DFT results

Task: estimate the r²SCAN+rVV10 result for Y8CAs3Te4 [R-3m].
Answer: unscreened plasma energy of free electrons 3.27 eV, least unscreened plasma energy over polarisations 2.59 eV, lowest plasmon 16.11 eV, sunlight absorbed by an opaque piece 66 %, daylight through a 10 nm film 48 % and width of hyperbolic range 0.06 eV

Task: estimate the DFT-r2SCAN result for LaTa2Ru2 [I4/mmm, #139].
Answer: unscreened plasma energy of free electrons 3.70 eV, least unscreened plasma energy over polarisations 3.01 eV, lowest plasmon 13.31 eV, sunlight absorbed by an opaque piece 45 %, daylight through a 10 nm film 22 % and width of hyperbolic range 0.00 eV

Task: estimate the DFT-r2SCAN result for Y2Ag3Ga [Pmm2, #25].
Answer: unscreened plasma energy of free electrons 4.15 eV, least unscreened plasma energy over polarisations 3.77 eV, lowest plasmon 11.52 eV, plasmonic quality −ε1/ε2 at 633 nm 0.61, sunlight absorbed by an opaque piece 37 % and daylight through a 10 nm film 38 %

Q: What does DFT-r2SCAN give for Zr4AuSnC2 [P-6m2]?
A: The unscreened plasma energy of free electrons is 3.67 eV, the least unscreened plasma energy over polarisations is 2.42 eV, the lowest plasmon is 15.74 eV, the sunlight absorbed by an opaque piece is 46 %, the daylight through a 10 nm film is 25 % and the width of hyperbolic range is 0.00 eV.